DFT results

Task: estimate the PBE+D3(BJ) result for HgCd2Zn3S6 (P1) (remark: doubtful: it includes the strain energy of another functional's geometry).
Answer: ZnHgS2–ZnCdS2 mixing energy (Cm endmembers as reference) 0.528 meV per atom